Computed values

According to r2SCAN+U, Rb2KUCl6 [C2/m] has a saturation magnetization of 0.099 T.

At the r2SCAN level, Ti5Zn2 [C2/m] shows a saturation magnetization of 0.048 T and a P(E_F) of -3 %.

At the r2SCAN+U level, Tl2PbNpCl8 [P2/m] shows a saturation magnetization of 0.083 T.

At the r2SCAN level, Ni2S3 [R-3] shows a saturation magnetization of 0.007 T and a P(E_F) of 51 %.

According to r2SCAN+rVV10, Rb2KPuBr6 [P21/c] has a saturation magnetization of 0.16 T.

According to r2SCAN+rVV10, VS2 [P63mc] has a saturation magnetization of 0.22 T and a P(E_F) of 73 %.

According to r2SCAN, CdFeCr4S8 [F-43m] has a saturation magnetization of 0.36 T.

At the r2SCAN+U level, MgVF6 [C2/m] shows a saturation magnetization of 0.11 T.

According to r2SCAN, LaVS3 [Pnma] has a saturation magnetization of 0.23 T.

At the r2SCAN level, CaCd2NpO6 [R3] shows a saturation magnetization of 0.082 T.

At the r2SCAN+U+rVV10 level, Tl3CoCl6 [Cmc21] shows a saturation magnetization of 0.16 T and a P(E_F) of -35 %.

According to r2SCAN, Ca3Ni8Pt [R-3m] has a saturation magnetization of 0.21 T and a P(E_F) of -52 %.

At the r2SCAN level, RhPd2Ag [R-3m] shows a saturation magnetization of 0.34 T and a P(E_F) of -43 %.

According to r2SCAN+rVV10, Na2Y2PaS6 [C2/m] has a saturation magnetization of 0.043 T.

At the r2SCAN level, Rb4YNp3O12 [Im-3m] shows a saturation magnetization of 0.073 T.

According to r2SCAN, Hg2RhF8 [P-1] has a saturation magnetization of 0.076 T.

According to r2SCAN, HfFe6Zn6 [Immm] has a saturation magnetization of 0.87 T and a P(E_F) of -37 %.

According to r2SCAN+rVV10, Ba2Eu2BiAsO [I4mm] has a saturation magnetization of 0.77 T and a P(E_F) of 65 %.

At the r2SCAN level, L12 CoNi3 shows a saturation magnetization of 1.14 T and a P(E_F) of -80 %. In the lab, Co0.25Ni0.75 (alloy, Fm-3m) shows a saturation moment per atom of 0.89 μB.

According to r2SCAN, CoTi4Se8 [C2/m] has a saturation magnetization of 0.063 T and a P(E_F) of -28 %.

At the r2SCAN level, K4CePu3O12 [P-1] shows a saturation magnetization of 0.074 T.

According to r2SCAN+U+rVV10, TlCr2Br6 [P-31m] has a saturation magnetization of 0.30 T and a P(E_F) of 100 %.

According to r2SCAN+U+rVV10, RbBiNiCl6 [P312] has a saturation magnetization of 0.085 T.

At the r2SCAN level, Fe2Co3Ni4 [C2/m] shows a saturation magnetization of 1.66 T and a P(E_F) of -55 %.

At the r2SCAN level, Ti3Au4In [P4/mmm] shows a saturation magnetization of 0.29 T and a P(E_F) of 24 %.

According to r2SCAN+U, MgCo2V2O8 [Pm] has a saturation magnetization of 0.46 T.

At the r2SCAN level, La3Mg4Ge4 [Immm] shows a saturation magnetization of 0.031 T and a P(E_F) of 29 %.

At the r2SCAN level, Sc2Co3Ni [P63/mmc] shows a saturation magnetization of 0.49 T and a P(E_F) of -37 %.

At the r2SCAN level, Fe3Ni3B2 [P21] shows a saturation magnetization of 1.26 T and a P(E_F) of -38 %.

At the r2SCAN level, Yb2RuOsO6 [C2/m] shows a saturation magnetization of 0.40 T and a P(E_F) of -100 %.

At the r2SCAN+rVV10 level, Na4MnSc3Te8 [R-3m] shows a saturation magnetization of 0.11 T and a P(E_F) of 73 %.

At the r2SCAN level, Eu2GeMoO8 [I-4] shows a saturation magnetization of 0.93 T.